Relaxed structures from a DFT study of C on O's site next to Sr on Hf's site in HfO2 (P21/c); on the O site with 3 Hf at 2.04 to 2.14 Å

They can include metastable forms, forms that only their symmetry keeps from distorting, and reference structures, such as a clean host or a free molecule. Many lattices were held, and may come from another functional. Learned potentials proposed many of the starting structures, and made any amorphous part.

A supercell with the defect (1 C, 47 Hf, 95 O and 1 Sr atoms, charge +2), relaxed in r2SCAN:
144
Lattice="-4.2489 10.3633 -5.2169 4.2489 10.3633 5.2169 11.0918 -5.1816 -5.2374" pbc="T T T"
Sr 7.938 5.101 -8.988
O 6.105 6.555 -7.898
O 6.524 3.706 -7.691
O 6.599 9.136 -7.729
O 8.511 11.256 -7.126
O 8.46 0.825 -7.003
O 3.351 6.029 -7.042
Hf 5.115 4.977 -6.766
O 8.57 5.924 -6.808
Hf 5.068 10.13 -6.735
Hf 2.237 7.55 -6.354
Hf 7.367 7.546 -6.409
Hf 7.285 2.361 -6.319
O 9.041 -1.737 -6.051
O 9.078 3.409 -6.142
O 3.888 3.49 -5.992
O 3.907 8.635 -6.034
O 9.037 8.723 -5.969
O -1.356 8.901 -5.712
O 10.916 -3.855 -5.44
O 0.619 6.437 -5.35
O 5.731 1.253 -5.338
O 10.821 1.27 -5.343
O 5.731 6.433 -5.326
O 10.901 6.472 -5.254
O 0.619 11.632 -5.327
O 5.696 11.617 -5.343
O 10.89 11.574 -5.327
O 1.127 9.09 -5.158
O 6.242 3.923 -5.117
O 6.217 9.098 -5.127
O 8.041 12.003 -4.491
O 8.03 1.753 -4.398
O 2.931 6.885 -4.441
O 8.04 6.948 -4.412
O 2.878 12.107 -4.408
Hf 4.676 2.798 -4.155
Hf 9.727 2.839 -4.164
Hf -0.335 7.812 -4.22
Hf 4.681 7.962 -4.158
Hf -0.126 13.198 -4.221
Hf 9.783 -2.436 -4.131
Hf 9.744 8.009 -4.106
O -2.129 12.374 -4.149
Hf 9.687 13.146 -4.137
Hf 4.65 13.157 -4.146
Hf 6.885 0.196 -3.721
Hf 11.837 0.294 -3.712
Hf 1.82 5.364 -3.698
Hf 6.877 5.428 -3.744
Hf 12.011 5.41 -3.655
Hf 1.77 10.55 -3.699
Hf 6.843 10.556 -3.715
Hf 11.984 10.57 -3.685
Hf 6.867 15.749 -3.717
O 8.613 4.37 -3.48
O 8.579 -0.893 -3.446
O 3.472 4.257 -3.369
O 3.43 9.449 -3.411
O 8.557 9.473 -3.381
O 8.541 14.643 -3.418
O 3.467 14.686 -3.423
O -1.819 14.32 -3.295
C -2.481 13.147 -3.158
O 10.401 11.634 -2.75
O 5.294 1.315 -2.723
O 10.375 1.382 -2.75
O 0.245 6.479 -2.709
O 5.297 6.51 -2.728
O 10.418 6.527 -2.702
O 0.161 11.72 -2.704
O 5.267 11.675 -2.742
O 5.293 16.874 -2.731
O 0.337 9.07 -2.647
O 5.788 -1.338 -2.525
O 0.688 3.841 -2.509
O 5.811 3.84 -2.527
O 10.888 3.867 -2.524
O 5.764 9.022 -2.508
O 10.915 9.032 -2.517
O 5.778 14.187 -2.522
O 0.645 14.271 -2.537
O 7.603 0.841 -1.819
O 2.54 6.061 -1.822
O 7.611 6.061 -1.814
O 12.75 6.08 -1.826
O 2.442 11.184 -1.798
O 7.619 11.265 -1.846
O 2.542 16.496 -1.771
O 2.519 0.941 -1.745
Hf 4.242 15.313 -1.562
Hf 4.225 -0.208 -1.535
Hf -0.921 4.952 -1.517
Hf 4.267 4.987 -1.542
Hf 9.337 4.99 -1.542
Hf 4.213 10.146 -1.526
Hf 9.329 10.16 -1.539
Hf -0.872 15.375 -1.439
Hf -0.811 10.229 -1.306
Hf 1.299 2.442 -1.155
Hf 6.501 2.375 -1.163
Hf 11.523 2.387 -1.11
Hf 1.327 7.511 -1.077
Hf 6.447 7.569 -1.101
Hf 11.553 7.566 -1.092
Hf 6.458 12.736 -1.096
Hf 1.347 12.763 -1.06
Hf 1.29 17.976 -1.059
O 8.186 3.432 -0.86
O 13.136 3.525 -0.81
O 2.989 8.651 -0.806
O 8.125 8.693 -0.771
O 3.048 13.825 -0.841
O 3.096 3.507 -0.706
O 9.974 6.446 -0.117
O 4.879 6.456 -0.104
O 4.871 11.629 -0.136
O 0.051 19.299 -0.037
O 0.277 3.948 0.123
O 10.445 3.919 0.096
O 5.494 3.993 0.068
O 0.29 9.102 0.134
O 5.326 9.119 0.101
O 10.473 9.105 0.088
O 0.281 14.28 0.117
O 5.361 14.304 0.093
O 2.102 6.791 0.748
O 7.199 6.928 0.792
O 12.305 6.881 0.781
O 7.205 12.042 0.793
O 2.108 12.083 0.793
O 2.034 17.418 0.935
Hf 3.785 7.988 1.076
Hf 8.922 7.997 1.077
Hf 3.808 13.169 1.062
Hf 6.052 5.482 1.542
Hf 6 10.58 1.52
O 2.608 9.461 1.825
O 2.651 14.714 1.774
O 7.67 9.421 1.912
O 4.414 6.521 2.507
O 4.464 11.703 2.454
O 4.951 9.038 2.703
Hf 3.35 10.143 3.709
